First-principles data

1. reduced-density amorphous InGaZnO4 (ρ = 5.53 g cm⁻³), O atom (bonded to 2 In and 1 Ga at 1.85 to 2.09 Å), pristine, quenched model 3: HSE06 on r2SCAN geometries (remark: such values missed their lab check; a learned potential made the glass) C_Q (e²qQ/h) of ¹⁷O 6.44 MHz